Computed values

two-quintuple-layer α-In$_2$Se$_3$ slab with stacking sequence AcBbA-BcCaB and both tetrahedral sides adjoining the van der Waals gap, under a vertical pressure of 0.5 GPa, sites lettered from the bottom, anions in capitals
functional: rev-vdW-DF2
remark: not checked against measurements; a layer's own planes slip at some shifts, so it may keep its form only by symmetry
change in electrostatic potential from the bottom vacuum to the top vacuum: -12.7 mV
interlayer shear mode of rigid layers: 13.6 cm^-1
interlayer breathing mode frequency in the rigid-layer approximation: 24.1 cm^-1
avg. ESP at upper-layer atoms minus avg. ESP at lower-layer atoms: -13.2 mV

a 5-layer stack of WS2 in AbA CaC AcA BaB AbA stacking, sites lettered from the bottom, anions in capitals
functional: HSE06-D3(BJ) on r2SCAN+rVV10 geometries
remark: not checked against measurements
change in electrostatic potential from the bottom vacuum to the top vacuum: 98.3 mV
2D electric polarization along the upward surface normal: 0.870 pC/m

antiparallel bilayer of PtSe2 on HfSe2 midway between AbC AcB and AbC BaC stacking, sites lettered from the bottom, anions in capitals, strained to a common lattice
functional: rev-vdW-DF2
remark: not checked against measurements
change in electrostatic potential from the bottom vacuum to the top vacuum: -66.8 mV

R-type WSi$_2$N$_4$ bilayer with AbBcBbA BcCaCcB stacking, sites lettered from the bottom, anions in capitals
functional: HSE06-D3(BJ) on r2SCAN+rVV10 geometries
remark: not checked against measurements
change in electrostatic potential from the bottom vacuum to the top vacuum: 129.3 mV

2L BN (parallel, Ab/Bc), under a vertical pressure of 4 GPa, sites lettered from the bottom, anions in capitals
functional: optB86b-vdW
remark: not checked against measurements
change in electrostatic potential from the bottom vacuum to the top vacuum: 249.8 mV
interlayer shear mode of rigid layers: 51.5 cm^-1
interlayer breathing mode frequency in the rigid-layer approximation: 134.5 cm^-1
avg. ESP at upper-layer atoms minus avg. ESP at lower-layer atoms: 242.2 mV

parallel bilayer of GaS on H-MoTe2 midway between AbA BccB and AbA CaaC stacking, sites lettered from the bottom, anions in capitals, strained to a common lattice
functional: rev-vdW-DF2
remark: not checked against measurements
change in electrostatic potential from the bottom vacuum to the top vacuum: 7.9 mV

WSSe-on-WSe$_2$ heterobilayer in AbA CaC registry (Se-W-S with Se at the interface), sites lettered from the bottom, anions in capitals, strained to a common lattice
functional: optB86b-vdW
remark: not checked against measurements
change in electrostatic potential from the bottom vacuum to the top vacuum: -673.2 mV
interlayer shear mode of rigid layers: 14.8 cm^-1
interlayer breathing mode frequency in the rigid-layer approximation: 25.5 cm^-1

antiparallel bilayer of GaSe-type AlS on H-MoTe2 in AbA BaaB stacking, sites lettered from the bottom, anions in capitals, strained to a common lattice
functional: rev-vdW-DF2
remark: not checked against measurements
change in electrostatic potential from the bottom vacuum to the top vacuum: 40.5 mV
interlayer shear mode of rigid layers: 18.3 cm^-1
interlayer breathing mode frequency in the rigid-layer approximation: 34.2 cm^-1

antiparallel SnS$_2$/GaSe heterobilayer with AbbA AcB stacking (SnS$_2$ on top), sites lettered from the bottom, anions in capitals, strained to a common lattice
functional: HSE06-D3(BJ) on r2SCAN+rVV10 geometries
remark: not checked against measurements
change in electrostatic potential from the bottom vacuum to the top vacuum: 4.4 mV

bilayer of H-WSTe (S-W-Te from the bottom) on MoSe2 midway between AbA BcB and AbA CaC stacking, sites lettered from the bottom, anions in capitals, strained to a common lattice
functional: rev-vdW-DF2
remark: not checked against measurements
change in electrostatic potential from the bottom vacuum to the top vacuum: 1369.1 mV

AbC BcA stacking configuration of the parallel PtSe$_2$-on-HfS$_2$ bilayer, sites lettered from the bottom, anions in capitals, strained to a common lattice
functional: optB86b-vdW
remark: not checked against measurements
change in electrostatic potential from the bottom vacuum to the top vacuum: 33.9 mV
interlayer shear mode of rigid layers: 12.1 cm^-1
interlayer breathing mode frequency in the rigid-layer approximation: 27.6 cm^-1

bilayer of WSSe (S-W-Se from the bottom) on MoSSe (S-Mo-Se from the bottom) in AbA CbC stacking, sites lettered from the bottom, anions in capitals, strained to a common lattice
functional: rev-vdW-DF2
remark: not checked against measurements
change in electrostatic potential from the bottom vacuum to the top vacuum: 1396.9 mV
interlayer shear mode of rigid layers: 12.9 cm^-1
interlayer breathing mode frequency in the rigid-layer approximation: 27.7 cm^-1

3-layer InSe slab with the stacking sequence AbbA BccB CaaC, sites lettered from the bottom, anions in capitals
functional: HSE06-D3(BJ) on r2SCAN+rVV10 geometries
remark: not checked against measurements
change in electrostatic potential from the bottom vacuum to the top vacuum: 1.4 mV
2D electric polarization along the upward surface normal: 0.012 pC/m

bilayer of α-In2Se3-type Ga2Se3 (fourfold side down) in AbBcA AbBcA stacking, sites lettered from the bottom, anions in capitals
functional: rev-vdW-DF2
remark: not checked against measurements; rough, as the gap is nearly or fully closed
change in electrostatic potential from the bottom vacuum to the top vacuum: -1946.2 mV

MoSSe-on-WSe$_2$ heterobilayer in AbA CaC registry (Se-Mo-S with Se at the interface), sites lettered from the bottom, anions in capitals, strained to a common lattice
functional: HSE06-D3(BJ) on r2SCAN+rVV10 geometries
remark: not checked against measurements
change in electrostatic potential from the bottom vacuum to the top vacuum: -757.2 mV

parallel bilayer of PtS2 on HfS2 in AbC CaB stacking, sites lettered from the bottom, anions in capitals, strained to a common lattice
functional: optB86b-vdW
remark: not checked against measurements
change in electrostatic potential from the bottom vacuum to the top vacuum: 80.6 mV